Relaxed structures from a DFT study of these cases:
- HfCl4 adsorbed on a full inhibitor layer of CF3C2H4SH (bound by CF3C2H4SH → C3H4SF3* + ½ H2; 6.1 per nm²) on bare Cu(111)
- the reaction [C3H4F3S]* + HfCl4 → Cl* + [C3H4F3S]HfCl3 at a full inhibitor layer of CF3C2H4SH (bound by CF3C2H4SH → C3H4SF3* + ½ H2; 6.1 per nm²) on bare Cu(111)
- the reaction HfCl4 → HfCl3* + Cl* at a full inhibitor layer of CF3C2H4SH (bound by CF3C2H4SH → C3H4SF3* + ½ H2; 6.1 per nm²) on bare Cu(111)
- HfCl4 adsorbed on a full inhibitor layer of CF3C2H4SH (bound by CF3C2H4SH → C3H4SF3* + ½ H2; 6.1 per nm²), less one molecule per cell, on bare Cu(111)
- the reaction HfCl4 → HfCl3* + Cl* at a full inhibitor layer of CF3C2H4SH (bound by CF3C2H4SH → C3H4SF3* + ½ H2; 6.1 per nm²), less one molecule per cell, on bare Cu(111)
- the reaction [C3H4F3S]* + HfCl4 → Cl* + [C3H4F3S]HfCl3 at a full inhibitor layer of CF3C2H4SH (bound by CF3C2H4SH → C3H4SF3* + ½ H2; 6.1 per nm²), less one molecule per cell, on bare Cu(111)

They can include metastable forms and reference structures, such as a clean host or a free molecule. Learned potentials proposed many of the starting structures, and made any amorphous part.

A slab (C27Cu108F27H36S9), relaxed in r2SCAN+rVV10 with the first 54 atoms held:
207
Lattice="13.0813 0 0 -6.5407 11.3288 0 0 0 27.5" pbc="T T F"
Cu 2.907 0 6
Cu 7.267 0 6
Cu 11.628 0 6
Cu 0.727 1.259 6
Cu 5.087 1.259 6
Cu 9.448 1.259 6
Cu -1.454 2.518 6
Cu 2.907 2.518 6
Cu 7.267 2.518 6
Cu 0.727 3.776 6
Cu 5.087 3.776 6
Cu 9.448 3.776 6
Cu -1.454 5.035 6
Cu 2.907 5.035 6
Cu 7.267 5.035 6
Cu -3.634 6.294 6
Cu 0.727 6.294 6
Cu 5.087 6.294 6
Cu -1.454 7.553 6
Cu 2.907 7.553 6
Cu 7.267 7.553 6
Cu -3.634 8.811 6
Cu 0.727 8.811 6
Cu 5.087 8.811 6
Cu -5.814 10.07 6
Cu -1.453 10.07 6
Cu 2.907 10.07 6
Cu 1.454 0 8.055
Cu 5.814 0 8.055
Cu 10.174 0 8.055
Cu -0.727 1.259 8.055
Cu 3.634 1.259 8.055
Cu 7.994 1.259 8.055
Cu 1.454 2.518 8.055
Cu 5.814 2.518 8.055
Cu 10.174 2.518 8.055
Cu -0.727 3.776 8.055
Cu 3.634 3.776 8.055
Cu 7.994 3.776 8.055
Cu -2.907 5.035 8.055
Cu 1.454 5.035 8.055
Cu 5.814 5.035 8.055
Cu -0.727 6.294 8.055
Cu 3.634 6.294 8.055
Cu 7.994 6.294 8.055
Cu -2.907 7.553 8.055
Cu 1.454 7.553 8.055
Cu 5.814 7.553 8.055
Cu -5.087 8.811 8.055
Cu -0.727 8.811 8.055
Cu 3.634 8.811 8.055
Cu -2.907 10.07 8.055
Cu 1.454 10.07 8.055
Cu 5.814 10.07 8.055
Cu 6.54 3.773 10.036
Cu 4.347 -0.001 10.1
Cu 2.169 1.243 10.101
Cu 6.545 1.238 10.137
Cu 10.893 1.237 10.112
Cu -0.028 2.506 10.147
Cu 4.344 2.494 10.138
Cu 8.722 2.516 10.116
Cu 2.17 3.765 10.11
Cu 10.86 3.769 10.099
Cu 0 5.005 10.093
Cu 4.353 5.025 10.117
Cu 8.705 5.048 10.122
Cu -2.21 6.288 10.072
Cu 2.182 6.275 10.087
Cu 6.538 6.271 10.086
Cu 4.374 7.52 10.143
Cu -4.354 7.55 10.072
Cu 0.008 7.552 10.061
Cu -2.197 8.83 10.104
Cu 2.193 8.78 10.128
Cu 6.526 8.79 10.078
Cu -4.39 10.049 10.141
Cu 4.355 10.047 10.143
Cu -0.005 10.066 10.122
Cu 2.179 11.314 10.119
Cu 6.531 11.324 10.094
Cu 7.306 7.547 12.037
Cu -1.407 7.57 12.037
Cu 0.709 1.222 12.14
Cu 7.257 2.53 12.103
Cu 5.091 3.736 12.103
Cu -1.466 5.076 12.067
Cu 0.701 6.307 12.082
Cu 0.709 8.76 12.139
Cu -3.708 11.283 12.141
Cu 7.269 0.029 12.207
Cu 11.627 0.065 12.155
Cu 9.427 1.219 12.166
Cu 5.114 1.269 12.195
Cu 2.916 2.51 12.17
Cu 11.578 2.57 12.162
Cu 0.663 3.863 12.193
Cu 9.357 3.937 12.19
Cu 2.868 4.998 12.153
Cu 5.296 6.214 12.208
Cu -3.576 6.356 12.155
Cu 2.908 7.502 12.18
Cu 5.121 8.696 12.177
Cu -3.655 8.817 12.208
Cu 2.968 10.025 12.168
Cu 7.222 10.044 12.161
Cu -1.47 10.059 12.175
S 7.011 4.595 13.094
S 4.331 0.045 13.939
S 1.408 2.584 13.895
S 10.078 2.587 13.903
S 3.784 6.273 13.898
S 5.681 10.119 13.932
S 1.602 10.166 13.937
S -3.785 7.449 14.151
H -1.487 8.089 14.265
H -1.353 5.618 14.403
H 6.575 2.258 14.889
C 6.893 4.388 14.898
H 5.088 3.202 14.964
C -2.138 7.543 14.96
H -5.593 11.184 15.141
H 4.082 8.248 15.226
C 6.122 3.158 15.317
H -1.232 3.418 15.3
H 7.921 4.351 15.267
H 6.416 5.295 15.278
C -1.518 6.209 15.314
H 7.548 9.41 15.284
H -0.944 9.823 15.301
C 6.896 10.285 15.327
H 11.681 1.666 15.431
C 11.131 2.609 15.425
H 2.754 3.893 15.387
C 3.616 7.283 15.437
H 3.247 11.163 15.383
H 8.21 0.637 15.542
H 3.141 2.15 15.489
C 2.336 2.888 15.47
C -1.437 10.768 15.514
C 2.174 10.999 15.5
F 0.721 5.466 15.618
H 2.547 7.416 15.569
F 0.39 7.6 15.609
H 5.862 0.173 15.774
Cu 8.347 6.778 15.942
H -2.272 8.142 15.856
H -2.155 5.64 15.996
C -0.171 6.42 15.981
H -3.293 9.978 16.319
C 10.244 2.783 16.642
H 0.579 3.453 16.585
H 9.644 3.697 16.585
H 3.96 5.5 16.59
C 4.242 6.55 16.608
H 5.334 6.609 16.601
C 6.101 10.343 16.618
C -2.486 10.659 16.607
H 0.975 1.74 16.691
H 9.555 1.949 16.747
C 1.396 2.741 16.651
H 2.394 9.192 16.662
H 5.41 9.504 16.679
C 1.854 10.133 16.705
H 5.512 11.257 16.687
H 3.605 0.299 16.82
C 6.112 3.004 16.817
H 0.794 9.892 16.761
F 5.463 1.881 17.172
F 7.352 2.916 17.311
F -0.237 6.424 17.31
F 5.499 4.025 17.435
S 8.183 5.908 17.849
F -1.404 8.893 17.768
C 11.017 2.879 17.93
C 3.787 7.074 17.949
F 7.698 9.142 17.87
C -1.914 10.147 17.914
C 6.954 10.268 17.859
F -5.255 11.301 17.939
C 2.07 2.997 17.978
F -1.34 4.024 17.981
F 2.607 4.236 18.018
C 2.22 10.783 18.016
F 11.892 1.86 18.078
F 2.442 7.077 18.053
F 4.188 8.355 18.146
F 3.543 11.07 18.078
F 8.118 0.624 18.194
F 3.075 2.128 18.212
H -2.603 6.571 18.272
F -0.91 10.905 18.371
C -3.55 6.72 18.79
H -3.743 7.787 18.859
F -2.847 10.089 18.866
F 1.215 2.9 18.996
F 10.208 2.87 18.991
F 4.279 6.349 18.95
F 1.927 9.994 19.049
F 6.219 10.282 18.968
H 9.725 5.031 20.137
C -3.464 6.115 20.184
F -1.114 6.364 20.301
H 8.723 6.342 20.766
C -2.274 6.655 20.93
F -2.32 7.998 21.054
F -2.19 6.143 22.17

A slab (C24ClCu108F24H32S8), relaxed in r2SCAN+rVV10 with the first 54 atoms held:
197
Lattice="13.0813 0 0 -6.5407 11.3288 0 0 0 32.5" pbc="T T F"
Cu 2.907 0 6
Cu 7.267 0 6
Cu 11.628 0 6
Cu 0.727 1.259 6
Cu 5.087 1.259 6
Cu 9.448 1.259 6
Cu -1.454 2.518 6
Cu 2.907 2.518 6
Cu 7.267 2.518 6
Cu 0.727 3.776 6
Cu 5.087 3.776 6
Cu 9.448 3.776 6
Cu -1.454 5.035 6
Cu 2.907 5.035 6
Cu 7.267 5.035 6
Cu -3.634 6.294 6
Cu 0.727 6.294 6
Cu 5.087 6.294 6
Cu -1.454 7.553 6
Cu 2.907 7.553 6
Cu 7.267 7.553 6
Cu -3.634 8.811 6
Cu 0.727 8.811 6
Cu 5.087 8.811 6
Cu -5.814 10.07 6
Cu -1.453 10.07 6
Cu 2.907 10.07 6
Cu 1.454 0 8.056
Cu 5.814 0 8.056
Cu 10.174 0 8.056
Cu -0.727 1.259 8.056
Cu 3.634 1.259 8.056
Cu 7.994 1.259 8.056
Cu 1.454 2.518 8.056
Cu 5.814 2.518 8.056
Cu 10.174 2.518 8.056
Cu -0.727 3.776 8.056
Cu 3.634 3.776 8.056
Cu 7.994 3.776 8.056
Cu -2.907 5.035 8.056
Cu 1.454 5.035 8.056
Cu 5.814 5.035 8.056
Cu -0.727 6.294 8.056
Cu 3.634 6.294 8.056
Cu 7.994 6.294 8.056
Cu -2.907 7.553 8.056
Cu 1.454 7.553 8.056
Cu 5.814 7.553 8.056
Cu -5.087 8.811 8.056
Cu -0.727 8.811 8.056
Cu 3.634 8.811 8.056
Cu -2.907 10.07 8.056
Cu 1.454 10.07 8.056
Cu 5.814 10.07 8.056
Cu 6.539 3.774 10.043
Cu 4.348 0.001 10.098
Cu 2.169 1.246 10.1
Cu 6.547 1.242 10.137
Cu 10.895 1.235 10.115
Cu -0.028 2.507 10.144
Cu 4.343 2.5 10.138
Cu 8.721 2.517 10.119
Cu 2.17 3.768 10.113
Cu 10.859 3.767 10.101
Cu -0.003 5.006 10.097
Cu 4.352 5.026 10.122
Cu 8.701 5.047 10.124
Cu -2.209 6.285 10.072
Cu 2.179 6.274 10.086
Cu 6.538 6.269 10.093
Cu -4.355 7.549 10.074
Cu 4.376 7.519 10.14
Cu 0.009 7.55 10.061
Cu -2.195 8.828 10.105
Cu 2.193 8.781 10.115
Cu 6.529 8.79 10.078
Cu -4.387 10.049 10.141
Cu 4.357 10.047 10.141
Cu -0.005 10.068 10.116
Cu 2.18 11.317 10.116
Cu 6.532 11.324 10.094
Cu 7.306 7.547 12.043
Cu -1.404 7.562 12.037
Cu 0.707 1.227 12.139
Cu 7.257 2.534 12.114
Cu 5.086 3.74 12.114
Cu -1.47 5.07 12.077
Cu -3.579 6.347 12.146
Cu 0.697 6.304 12.09
Cu 0.71 8.76 12.123
Cu -3.71 11.289 12.137
Cu 7.27 0.028 12.205
Cu 11.629 0.057 12.163
Cu 9.428 1.22 12.164
Cu 5.119 1.279 12.183
Cu 2.912 2.513 12.171
Cu 11.582 2.564 12.164
Cu 0.66 3.861 12.19
Cu 9.351 3.935 12.189
Cu 2.863 5.003 12.16
Cu 5.293 6.216 12.218
Cu 2.904 7.51 12.16
Cu 5.122 8.696 12.175
Cu -3.65 8.821 12.209
Cu 2.964 10.027 12.156
Cu 7.222 10.046 12.16
Cu -1.465 10.057 12.169
S 6.969 4.568 13.153
S 4.36 0.064 13.912
S 1.412 2.619 13.902
S 10.077 2.58 13.897
S 3.741 6.299 13.893
S 5.676 10.111 13.94
S 1.604 10.151 13.929
S -3.733 7.464 14.123
H -1.349 7.735 14.175
H 5.321 2.843 15.003
C 6.826 4.396 14.962
C -2.107 7.582 14.958
H -5.316 9.679 15.089
H 0.732 0.056 15.222
H 6.978 2.254 15.159
F 0.495 5.904 15.224
H 3.957 8.267 15.246
H -1.202 3.276 15.328
H 2.768 3.995 15.334
H 6.174 5.207 15.286
H -1.911 5.454 15.328
C 6.927 10.351 15.293
H 3.329 11.105 15.312
C 11.086 2.537 15.446
C 6.298 3.063 15.443
H 7.825 4.585 15.362
C 3.45 7.314 15.416
H -0.902 9.936 15.351
C 2.251 11.003 15.448
H 8.34 0.665 15.459
H 11.546 1.548 15.493
H 3.113 2.257 15.545
C 2.323 3.008 15.47
H 2.376 7.475 15.459
C -1.397 10.89 15.516
H -2.156 8.481 15.559
H 5.903 0.307 15.736
C -1.743 6.404 15.842
Cu 8.138 7.08 15.79
C -0.272 6.489 16.192
F 0.154 7.77 16.274
H -3.327 10.264 16.262
H 9.678 3.773 16.543
C 10.185 2.809 16.635
C 1.356 2.94 16.637
H 0.609 3.728 16.569
H 3.579 5.547 16.634
H 5.074 6.48 16.586
C 3.986 6.555 16.612
H 5.928 8.989 16.636
C 6.247 10.032 16.61
C -2.471 10.853 16.591
H 0.839 1.983 16.651
H 9.416 2.046 16.722
H 2.413 9.242 16.682
H 0.83 9.986 16.721
C 1.894 10.193 16.678
H 3.714 0.529 16.809
H -2.325 6.413 16.767
H 5.369 10.659 16.767
C 6.146 3.061 16.949
F 0.04 5.9 17.34
F 5.701 1.867 17.388
F 5.255 3.978 17.354
F 7.304 3.306 17.574
Cl 7.361 6.534 17.628
F -4.855 9.424 17.748
C 7.142 10.223 17.807
F 1.076 0.164 17.879
C 10.936 2.838 17.946
C 3.647 7.17 17.946
F -2.015 8.895 17.855
C -2.006 10.253 17.905
F 11.822 1.824 18.044
C 2.017 3.094 17.988
C 2.241 10.887 17.97
F 3.561 11.184 18.038
F 8.125 0.732 18.095
F -1.434 3.98 18.065
F 2.312 7.278 18.127
F 4.149 8.425 18.063
F 3.039 2.227 18.152
F 2.527 4.332 18.153
F -0.745 10.61 18.214
F 6.506 9.971 18.947
F -2.778 10.623 18.924
F 10.112 2.768 18.99
F 1.153 2.889 18.983
F 4.138 6.452 18.953
F 1.942 10.139 19.029

A molecule (C3Cl3F3H4HfS), relaxed in r2SCAN+rVV10:
15
C3Cl3F3H4HfS
F 0.031 -1.996 2.295
C 0.3 -2.055 0.975
F 1.595 -1.71 0.823
F 0.18 -3.338 0.599
C -0.612 -1.16 0.176
C -0.475 0.295 0.592
S -1.621 1.366 -0.377
H -1.635 -1.509 0.324
H -0.358 -1.285 -0.878
H 0.572 0.612 0.483
H -0.724 0.443 1.642
Hf 0.262 2.364 -1.423
Cl 1.495 0.68 -2.43
Cl -0.556 3.85 -2.975
Cl 1.545 3.443 0.174

A slab (C24Cl4Cu108F24H32HfS8), relaxed in r2SCAN+rVV10 with the first 54 atoms held:
201
Lattice="13.0813 0 0 -6.5407 11.3288 0 0 0 30" pbc="T T F"
Cu 2.907 0 6
Cu 7.267 0 6
Cu 11.628 0 6
Cu 0.727 1.259 6
Cu 5.087 1.259 6
Cu 9.448 1.259 6
Cu -1.454 2.518 6
Cu 2.907 2.518 6
Cu 7.267 2.518 6
Cu 0.727 3.776 6
Cu 5.087 3.776 6
Cu 9.448 3.776 6
Cu -1.454 5.035 6
Cu 2.907 5.035 6
Cu 7.267 5.035 6
Cu -3.634 6.294 6
Cu 0.727 6.294 6
Cu 5.087 6.294 6
Cu -1.454 7.553 6
Cu 2.907 7.553 6
Cu 7.267 7.553 6
Cu -3.634 8.811 6
Cu 0.727 8.811 6
Cu 5.087 8.811 6
Cu -5.814 10.07 6
Cu -1.453 10.07 6
Cu 2.907 10.07 6
Cu 1.454 0 8.056
Cu 5.814 0 8.056
Cu 10.174 0 8.056
Cu -0.727 1.259 8.056
Cu 3.634 1.259 8.056
Cu 7.994 1.259 8.056
Cu 1.454 2.518 8.056
Cu 5.814 2.518 8.056
Cu 10.174 2.518 8.056
Cu -0.727 3.776 8.056
Cu 3.634 3.776 8.056
Cu 7.994 3.776 8.056
Cu -2.907 5.035 8.056
Cu 1.454 5.035 8.056
Cu 5.814 5.035 8.056
Cu -0.727 6.294 8.056
Cu 3.634 6.294 8.056
Cu 7.994 6.294 8.056
Cu -2.907 7.553 8.056
Cu 1.454 7.553 8.056
Cu 5.814 7.553 8.056
Cu -5.087 8.811 8.056
Cu -0.727 8.811 8.056
Cu 3.634 8.811 8.056
Cu -2.907 10.07 8.056
Cu 1.454 10.07 8.056
Cu 5.814 10.07 8.056
Cu -0.001 0.001 10.132
Cu 2.163 1.227 10.11
Cu 6.536 1.234 10.096
Cu 10.911 1.221 10.095
Cu 0.002 2.5 10.103
Cu 4.36 2.51 10.11
Cu 8.688 2.507 10.083
Cu -2.173 3.777 10.087
Cu 2.168 3.782 10.095
Cu 6.523 3.769 10.085
Cu 0.001 5.005 10.108
Cu 4.361 5.011 10.107
Cu 8.714 5.029 10.081
Cu -2.188 6.282 10.129
Cu 2.164 6.286 10.139
Cu 6.523 6.291 10.122
Cu 0.002 7.549 10.087
Cu 4.352 7.542 10.082
Cu 8.722 7.547 10.119
Cu -2.184 8.794 10.105
Cu 2.181 8.797 10.1
Cu 6.546 8.797 10.106
Cu -4.369 10.053 10.145
Cu -0.019 10.059 10.143
Cu 4.347 10.063 10.126
Cu -2.187 11.322 10.091
Cu 2.168 11.314 10.077
Cu 5.098 1.238 12.134
Cu 9.458 1.281 12.073
Cu 2.927 2.514 12.077
Cu 7.294 2.513 12.135
Cu 11.598 2.489 12.089
Cu 9.452 3.739 12.079
Cu 7.259 4.982 12.09
Cu 5.082 6.285 12.146
Cu -1.438 7.598 12.125
Cu 2.898 7.603 12.145
Cu 0.723 8.744 12.142
Cu 5.062 8.766 12.094
Cu 11.597 0.049 12.215
Cu 2.924 0.065 12.165
Cu 7.279 0.054 12.157
Cu 0.738 1.256 12.227
Cu 0.747 3.768 12.174
Cu 5.097 3.789 12.2
Cu -1.465 4.919 12.167
Cu 2.904 4.968 12.154
Cu -3.597 6.248 12.158
Cu 0.707 6.265 12.153
Cu 7.252 7.584 12.169
Cu -3.62 8.75 12.177
Cu -5.784 10.081 12.167
Cu -1.457 10.083 12.168
Cu 2.902 10.104 12.156
S -0.926 6.259 13.896
S 3.564 6.294 13.904
S 8.038 6.365 13.894
S 1.392 9.997 13.905
S 5.836 10.07 13.904
S 5.958 2.595 13.994
S -2.998 10.076 13.953
S 0.78 2.593 14.091
H 8.55 1.562 14.425
H 3.153 2.137 14.472
H 7.652 4.024 14.906
C 2.369 2.653 15.034
F 10.083 3.608 15.091
H 2.658 3.703 15.124
H 0.87 5.184 15.079
H -1.214 9.08 15.238
C 7.248 3.073 15.251
H 5.297 5.345 15.274
C 0.236 6.039 15.315
H 5.362 7.127 15.277
H -3.323 7.222 15.336
H 3.119 9.009 15.267
H -1.195 10.858 15.346
H -0.148 0.513 15.402
C 8.339 2.026 15.398
C 4.705 6.258 15.364
H 0.851 6.94 15.368
C 2.487 9.889 15.396
C -1.827 9.97 15.394
H -5.425 10.587 15.364
H 3.117 10.779 15.381
C 6.583 10.769 15.443
C 8.682 7.097 15.468
H 8.209 8.077 15.555
F 10.625 1.639 15.819
C 9.658 2.58 15.869
H 8.047 1.24 16.095
H 6.704 3.222 16.186
H 1.98 0.933 16.259
C 2.175 1.995 16.388
H -1.172 4.898 16.489
F 4.506 1.675 16.619
H 8.877 5.242 16.56
C -0.585 5.815 16.571
H 7.269 5.955 16.636
C 8.333 6.184 16.629
C 3.862 6.277 16.625
C 1.61 9.82 16.634
H 4.888 10.184 16.637
H 0.841 10.593 16.609
H 3.184 5.426 16.652
H -1.27 6.643 16.743
H 3.258 7.182 16.682
H 1.097 8.861 16.707
H -3.285 9.035 16.692
C -2.634 9.906 16.677
C 5.974 10.126 16.67
H 6.252 9.077 16.759
H -3.269 10.781 16.785
H 1.332 2.42 16.934
F 9.627 3.049 17.129
C 3.394 2.118 17.258
F 3.641 3.388 17.616
F 1.124 4.643 17.718
C 0.27 5.694 17.805
F 5.524 5.168 17.914
C 4.681 6.228 17.889
F -0.992 8.737 17.925
C -1.797 9.829 17.928
C 2.37 10.021 17.921
C 6.398 10.813 17.944
F 3.017 11.211 17.931
F 12.571 0.784 17.956
F 1.04 6.79 17.998
C 8.658 6.769 17.98
F 5.464 7.323 18.021
F 3.311 9.068 18.103
F -5.338 10.792 18.1
F -0.987 10.899 18.066
F -3.089 6.917 18.152
F 8.117 7.994 18.151
F 3.282 1.403 18.39
Cl 7.023 2.321 18.81
F -0.464 5.52 18.904
F 8.215 5.987 18.969
F 3.908 6.154 18.973
F -2.562 9.758 19.019
F 1.566 9.994 18.985
F 5.865 10.233 19.021
Hf 6.096 2.247 20.93
Cl 4.176 3.505 21.004
Cl 5.623 0.075 21.505
Cl 7.617 3.111 22.417

A slab (C24Cl4Cu108F24H32HfS8), relaxed in r2SCAN+rVV10 with the first 54 atoms held:
201
Lattice="13.0813 0 0 -6.5407 11.3288 0 0 0 30" pbc="T T F"
Cu 2.907 0 6
Cu 7.267 0 6
Cu 11.628 0 6
Cu 0.727 1.259 6
Cu 5.087 1.259 6
Cu 9.448 1.259 6
Cu -1.454 2.518 6
Cu 2.907 2.518 6
Cu 7.267 2.518 6
Cu 0.727 3.776 6
Cu 5.087 3.776 6
Cu 9.448 3.776 6
Cu -1.454 5.035 6
Cu 2.907 5.035 6
Cu 7.267 5.035 6
Cu -3.634 6.294 6
Cu 0.727 6.294 6
Cu 5.087 6.294 6
Cu -1.454 7.553 6
Cu 2.907 7.553 6
Cu 7.267 7.553 6
Cu -3.634 8.811 6
Cu 0.727 8.811 6
Cu 5.087 8.811 6
Cu -5.814 10.07 6
Cu -1.453 10.07 6
Cu 2.907 10.07 6
Cu 1.454 0 8.056
Cu 5.814 0 8.056
Cu 10.174 0 8.056
Cu -0.727 1.259 8.056
Cu 3.634 1.259 8.056
Cu 7.994 1.259 8.056
Cu 1.454 2.518 8.056
Cu 5.814 2.518 8.056
Cu 10.174 2.518 8.056
Cu -0.727 3.776 8.056
Cu 3.634 3.776 8.056
Cu 7.994 3.776 8.056
Cu -2.907 5.035 8.056
Cu 1.454 5.035 8.056
Cu 5.814 5.035 8.056
Cu -0.727 6.294 8.056
Cu 3.634 6.294 8.056
Cu 7.994 6.294 8.056
Cu -2.907 7.553 8.056
Cu 1.454 7.553 8.056
Cu 5.814 7.553 8.056
Cu -5.087 8.811 8.056
Cu -0.727 8.811 8.056
Cu 3.634 8.811 8.056
Cu -2.907 10.07 8.056
Cu 1.454 10.07 8.056
Cu 5.814 10.07 8.056
Cu 0 0.002 10.131
Cu 2.165 1.228 10.107
Cu 6.537 1.235 10.093
Cu 10.912 1.222 10.092
Cu 0.004 2.502 10.101
Cu 4.359 2.511 10.109
Cu 8.689 2.508 10.081
Cu -2.172 3.778 10.085
Cu 2.171 3.784 10.092
Cu 6.524 3.769 10.083
Cu 0.002 5.007 10.106
Cu 4.362 5.012 10.105
Cu 8.715 5.031 10.079
Cu -2.187 6.283 10.126
Cu 2.164 6.288 10.137
Cu 6.523 6.293 10.119
Cu -4.359 7.549 10.117
Cu 4.352 7.542 10.079
Cu 0.003 7.551 10.084
Cu -2.185 8.796 10.102
Cu 2.182 8.798 10.098
Cu 6.547 8.8 10.103
Cu -4.369 10.054 10.143
Cu -0.019 10.06 10.141
Cu 4.346 10.065 10.123
Cu -2.186 11.323 10.087
Cu 2.168 11.315 10.075
Cu 5.099 1.239 12.127
Cu 9.46 1.281 12.07
Cu 2.925 2.516 12.077
Cu 7.295 2.514 12.133
Cu 11.599 2.489 12.084
Cu 9.451 3.74 12.076
Cu 2.907 4.97 12.149
Cu 7.257 4.985 12.084
Cu 5.078 6.287 12.143
Cu -1.436 7.6 12.119
Cu 2.9 7.604 12.142
Cu 0.724 8.748 12.138
Cu 5.061 8.77 12.086
Cu 11.599 0.046 12.215
Cu 2.926 0.067 12.16
Cu 7.279 0.054 12.152
Cu 0.74 1.255 12.223
Cu 0.749 3.77 12.17
Cu 5.097 3.789 12.198
Cu -1.463 4.92 12.162
Cu -3.594 6.248 12.153
Cu 0.706 6.267 12.151
Cu 7.248 7.584 12.165
Cu -3.62 8.749 12.174
Cu -5.784 10.081 12.164
Cu -1.459 10.084 12.164
Cu 2.902 10.105 12.153
S -0.93 6.26 13.891
S 3.546 6.297 13.902
S 8.044 6.372 13.887
S 1.393 10.003 13.901
S -3.011 10.084 13.947
S 5.844 10.068 13.905
S 5.957 2.598 13.992
S 0.788 2.593 14.084
H 8.539 1.551 14.439
H 3.16 2.144 14.49
H 7.661 4.03 14.886
C 2.37 2.661 15.041
F 10.085 3.602 15.066
H 2.653 3.713 15.129
H 0.852 5.177 15.086
C 7.249 3.086 15.243
H -1.215 9.115 15.236
H 5.301 5.364 15.258
C 0.227 6.041 15.314
H 5.34 7.147 15.271
H -3.331 7.253 15.332
H 3.119 9.019 15.269
H -1.214 10.894 15.335
H -0.17 0.522 15.405
C 8.334 2.033 15.404
C 4.697 6.268 15.356
H 0.851 6.936 15.36
C 2.485 9.899 15.396
C -1.837 10 15.387
H -5.434 10.608 15.374
H 3.114 10.789 15.382
C 6.572 10.78 15.447
C 8.675 7.118 15.461
H 8.19 8.092 15.546
F 10.619 1.642 15.826
C 9.657 2.588 15.862
H 8.038 1.261 16.115
H 6.708 3.251 16.176
H 1.972 0.945 16.271
C 2.163 2.008 16.397
H -1.194 4.924 16.496
H 8.882 5.262 16.548
F 4.499 1.733 16.645
H 3.186 5.414 16.641
C -0.597 5.836 16.571
H 7.27 5.967 16.629
C 8.333 6.2 16.621
C 3.86 6.268 16.621
C 1.606 9.827 16.633
H 4.879 10.191 16.642
H 0.839 10.602 16.607
H -1.275 6.673 16.734
H 3.254 7.17 16.694
H 1.091 8.869 16.7
H -3.294 9.063 16.686
C -2.643 9.933 16.672
C 5.964 10.132 16.673
H 6.243 9.082 16.758
H -3.275 10.81 16.782
H 1.313 2.434 16.931
F 9.631 3.078 17.114
C 3.372 2.139 17.282
F 3.588 3.406 17.669
F 1.102 4.661 17.729
C 0.256 5.719 17.806
F 5.535 5.145 17.881
C 4.69 6.203 17.878
F -0.998 8.762 17.914
C -1.803 9.854 17.919
C 2.363 10.022 17.922
C 6.392 10.814 17.948
F 3.013 11.211 17.938
F 12.569 0.785 17.967
F 1.034 6.811 17.991
C 8.658 6.786 17.972
F 5.471 7.299 18.019
F -3.09 6.937 18.145
F 8.114 8.009 18.145
F 3.303 9.066 18.103
F -5.343 10.789 18.101
F -0.991 10.923 18.055
F 3.264 1.399 18.397
Cl 7.071 2.312 18.809
F -0.48 5.559 18.906
F 8.218 6.002 18.961
F 3.927 6.112 18.967
F -2.562 9.784 19.013
F 1.558 9.993 18.985
F 5.861 10.23 19.024
Hf 6.191 2.197 20.945
Cl 4.27 3.449 21.07
Cl 5.745 0.009 21.48
Cl 7.738 3.039 22.42
